First-principles data

1. monoclinic HfSeTe [Cm, monoclinic], I_Te defect (site 4 of 5), 1/10 substitution: PET-MAD-S 1.6 (machine-learned potential) (remark: doubtful: it includes the strain energy of another functional's geometry) substitution energy -0.38 eV
2. tetragonal ZrNi5Si [P4/mmm, tetragonal], Fe_Ni defect (12-fold site), 1/20 substitution: hybrid DFT (HSE06) substitution energy 1.80 eV
3. Ni4AgIn [F-43m], Pd substituting for Ag, 1 in 4: AM05 (remark: not the ground state; doubtful: it includes the strain energy of another functional's geometry) substitution energy -0.62 eV
4. α-cadmium diphosphide, Te_P defect (site 2 of 2), 1/16 substitution: hybrid DFT (HSE06) (remark: doubtful: it includes the strain energy of another functional's geometry) substitution energy 1.53 eV
5. Sr2PdCuAs2 [P-6m2], La substituting for Sr, 1 in 8: DFT (r2SCAN) (remark: doubtful: the k-mesh, or the interpolation on it, may be too coarse) substitution energy -0.76 eV
6. trigonal Mg6PtIn2 [P31m, trigonal], Ag_In defect, 1/12 substitution: DFT (r2SCAN) substitution energy 0.12 eV
7. cubic Ag3NbS4 [P-43m, cubic], Zn_Ag defect, 1/12 substitution: WC (remark: doubtful) substitution energy 0.13 eV
8. 1T-palladium ditelluride, Re_Pd defect, 1/9 substitution: hybrid DFT (HSE06) (remark: doubtful: it includes the strain energy of another functional's geometry) substitution energy 2.05 eV
9. tetragonal BeCdGeO4 [I-4, tetragonal], Pb_Ge defect, 1/5 substitution: SevenNet-0 (machine-learned potential) substitution energy 3.83 eV
10. tetragonal KTaN2 [I-42d, tetragonal], C_N defect, 1/16 substitution: r²SCAN+rVV10 substitution energy 4.06 eV
11. tetragonal Ir2CuZn5 [I4/mmm, tetragonal], Pd_Ir defect, 1/8 substitution: DFT (r2SCAN) substitution energy -0.51 eV
12. monoclinic In3GaAs3Sb [Pm, monoclinic], Hf_In defect (next to 2 As and 2 Sb), 1/12 substitution: hybrid DFT (HSE06) (remark: doubtful) substitution energy 0.37 eV